Compound; Symmetry; Case; Theory; Remark; Surface energy γ [J m-2]
Ga5P4Sb; I-4; (100) surface, 4.4 Å film; PET-OMAD-S+D3(BJ) (machine-learned potential); -; 1.39
cubic Ti2RuRh; #225; (1 1 0) face, 4.3 Å film; DFT-PBEsol; -; 2.21
orthorhombic TlSbO4; #65; (1 0 0) face, 10.3 Å film; MACE-MPA-0 (machine-learned potential); -; 1.34
monoclinic GdNbO4; #13; (0 0 1) face, 10.6 Å film; HSE03; doubtful: it includes the strain energy of another functional's geometry; 0.87
Cs2ReFBr5; I4mm; (100) surface, 11.2 Å film; DFT-PBEsol; not the ground state; 0.10
rhombohedral Y2SiSe; #166; (11-20) face, 12.1 Å film; mBEEF; doubtful: it includes the strain energy of another functional's geometry; 1.24
Ga3Al2P4Sb; Cm; (010) surface, 5.9 Å film; hybrid DFT (HSE06); -; 0.84
orthorhombic PtGeTe; #29; (0 1 0) face, 6.3 Å film; DFT-PBEsol; -; 0.61